Simulation summary

Q: What does DFT-r2SCAN give for cleavage fracture along a (0001) sheet of H_i defects in SiC (silicon carbide) [P6$_3$mc, #186] (4H structure, 24.4 H/nm² = 2 H per 2D primitive cell, cell charge q = 0, cleaved across a 1.89 Å interlayer gap into one Si- and one C-terminated surface) (remark: may depend on the slab's thickness; the guests by themselves already part the crystal)?
A: The rigid separation energy (rigidly separated, far apart) is 0.094 J/m².

Q: What does DFT-r2SCAN give for cleavage through a sheet of Pt on Cu sites in the (111) plane of Cu [Fm-3m] (4.52 Pt per nm² or 1 per 4 primitive cells of the plane, neutral cell, cut between atomic planes 2.06 Å apart)?
A: The rigid separation energy (rigidly separated, far apart) is 3.069 J/m².

Q: What does DFT-r2SCAN give for (111) cleavage through a layer of substitutional V on Al sites in Al (aluminum) [Fm$\bar{3}$m, #225] (3.63 V atoms/nm² (1 per 4 primitive surface cells), charge-neutral supercell, cleaved between atomic layers 2.30 Å apart)?
A: The rigid separation energy (at a rigid opening of 0.25 Å) is 0.167 J/m², the rigid separation energy (at a rigid opening of 0.45 Å) is 0.446 J/m², the rigid separation energy (at a rigid opening of 0.51 Å) is 0.537 J/m², the rigid separation energy (at a rigid opening of 0.65 Å) is 0.748 J/m², the rigid separation energy (at a rigid opening of 0.9 Å) is 1.081 J/m² and the rigid separation energy (at a rigid opening of 1.4 Å) is 1.542 J/m².

Q: What does DFT-r2SCAN give for cleavage fracture along a (10$\bar{1}$0) sheet of H_i defects in AlN (aluminum nitride) [P6$_3$mc, #186] (B4 structure, planar density of hydrogen atoms 1.62/nm², equivalent to 1 in 4 primitive cells of the plane, zero net cell charge, atomic layers 1.79 Å apart at the cleavage plane, each half ending in Al and N)?
A: The rigid separation energy (at a rigid opening of 0.25 Å) is 0.561 J/m², the rigid separation energy (at a rigid opening of 0.45 Å) is 1.381 J/m², the rigid separation energy (at a rigid opening of 0.65 Å) is 2.225 J/m², the rigid separation energy (at a rigid opening of 0.9 Å) is 3.156 J/m², the rigid separation energy (at a rigid opening of 1.4 Å) is 4.438 J/m² and the rigid separation energy (at a rigid opening of 2.2 Å) is 5.313 J/m².

Q: What does DFT-PBEsol give for cleavage through a sheet of Cd on Co sites in the (0001) plane of Co [P63/mmc] (4.78 Cd per nm² or 1 per 4 primitive cells of the plane, neutral cell, cut between atomic planes 1.98 Å apart)?
A: The rigid separation energy (at a rigid opening of 2.2 Å) is 3.984 J/m² and the rigid separation energy (rigidly separated, far apart) is 4.276 J/m².

Task: estimate the DFT-r2SCAN result for cleavage on the (110) plane of PbTe [Fm-3m] (cut between atomic planes 2.31 Å apart, with Pb and Te outermost on both sides).
Answer: rigid separation energy (at a rigid opening of 1.05 Å) 0.460 J/m², rigid separation energy (at a rigid opening of 1.4 Å) 0.608 J/m², rigid separation energy (at a rigid opening of 1.9 Å) 0.754 J/m², rigid separation energy (at a rigid opening of 2.6 Å) 0.864 J/m², rigid separation energy (at a rigid opening of 3.6 Å) 0.924 J/m² and rigid separation energy (rigidly separated, far apart) 0.951 J/m²

Q: What does DFT-r2SCAN give for brittle cleavage parallel to the (110) crystallographic plane of Ru (ruthenium) [Fm$\bar{3}$m, #225] (interlayer spacing 1.34 Å at the cleavage plane)?
A: The rigid separation energy (at a rigid opening of 1.05 Å) is 3.297 J/m², the rigid separation energy (at a rigid opening of 1.4 Å) is 4.273 J/m², the rigid separation energy (at a rigid opening of 1.9 Å) is 5.265 J/m², the rigid separation energy (at a rigid opening of 2.6 Å) is 6.022 J/m², the rigid separation energy (at a rigid opening of 3.6 Å) is 6.410 J/m² and the rigid separation energy (rigidly separated, far apart) is 6.542 J/m².

Task: estimate the DFT-r2SCAN result for brittle cleavage parallel to the (10$\bar{1}$0) crystallographic plane of Al$_2$O$_3$ (alumina) [R$\bar{3}$c, #167] (corundum lattice, split between atomic layers spaced by 1.15 Å, exposing oxygen on each side).
Answer: rigid separation energy (at a rigid opening of 1.05 Å) 4.717 J/m², rigid separation energy (at a rigid opening of 1.4 Å) 5.862 J/m², rigid separation energy (at a rigid opening of 1.9 Å) 6.820 J/m², rigid separation energy (at a rigid opening of 2.6 Å) 7.417 J/m², rigid separation energy (at a rigid opening of 3.6 Å) 7.683 J/m² and rigid separation energy (rigidly separated, far apart) 7.762 J/m²